Computed values

Formula & Symmetry & Method & Remark & Result \\
\hline
MnIr$_4$ & I4/m & r2SCAN & - & highest magnetic moment on any atom 3.54 μB; magnetization 0.00 T; magnitude of the spin polarisation P at the Fermi energy 0.00 %; energy of the lowest non-ferromagnetic order relative to the ferromagnetic state -108.9 meV per magnetic atom \\
Ta$_2$MnFe$_3$ & P6$_3$/mmc & r2SCAN & - & highest magnetic moment on any atom 2.60 μB; magnetization 0.30 T; magnitude of the spin polarisation P at the Fermi energy 1 %; energy of the lowest non-ferromagnetic order relative to the ferromagnetic state -25 meV per magnetic atom \\
Y$_2$Co$_3$P$_4$ & Cmce & r2SCAN & the magnetic order is undecided & highest magnetic moment on any atom 1.23 μB; magnetization 0.12 T; magnitude of the spin polarisation P at the Fermi energy 6 %; energy of the lowest non-ferromagnetic order relative to the ferromagnetic state -6 meV per magnetic atom \\
FeCo$_4$Ga & P3m1 & r2SCAN & - & highest magnetic moment on any atom 3.00 μB; magnetization 1.67 T; magnitude of the spin polarisation P at the Fermi energy 58 %; energy of the lowest non-ferromagnetic order relative to the ferromagnetic state 82.7 meV per magnetic atom \\
CuC$_2$N$_2$H$_{10}$Cl$_4$ & P2$_1$/c & r²SCAN+rVV10 & - & highest magnetic moment on any atom 0.58 μB; magnetization 0.00 T; energy of the lowest non-ferromagnetic order relative to the ferromagnetic state -5 meV per magnetic atom \\
LiMo$_3$O(PO$_4$)$_3$ & P2$_1$/m & r²SCAN+U & - & highest magnetic moment on any atom 1.75 μB; magnetization 0.09 T; energy of the lowest non-ferromagnetic order relative to the ferromagnetic state -2 meV per magnetic atom \\
Fe$_9$Co$_2$ & C2/m & r2SCAN & - & highest magnetic moment on any atom 2.84 μB; magnetization 2.52 T; magnitude of the spin polarisation P at the Fermi energy 50 %; energy of the lowest non-ferromagnetic order relative to the ferromagnetic state 129 meV per magnetic atom \\
SrCo$_4$O$_8$ & C2/m & r²SCAN+U & - & highest magnetic moment on any atom 1.03 μB; magnetization 0.00 T; energy of the lowest non-ferromagnetic order relative to the ferromagnetic state -20 meV per magnetic atom \\